gas-phase dissociative electron attachment e⁻ + TaO(OH)(OtBu)2 → TaO(OtBu)2⁻ + OH by r²SCAN-D4//ωB97X-D3(BJ) (remark: not checked against measurements) -> thermochemical threshold at 0 K 4.57 eV